Calculated properties

Compound & System & Functional & Remark & Segregation energy from the same defect in bulk CoSi (negative if bound) [eV] \\
\hline
diffusion of the interstitial H along the coincidence interface of B20 CoSi(001) with Ti-terminated TiN(111) & matched at 6:15 surface cells, rotated by 0°, TiN strained by 1.5% and -2.4% & DFT (r2SCAN) & this method missed its lab check; an idealized interface; the host has moments that may be an artifact; not relaxed in its magnetic state; r2SCAN probably overstates its magnetism; the interface was relaxed in a higher electronic state & -1.19 \\